Computed values

Task: estimate the BEEF-vdW result for Ti4N5 in I4/m, #87 (remark: doubtful: it includes the strain energy of another functional's geometry).
Answer: E_f -1.43 eV atom⁻¹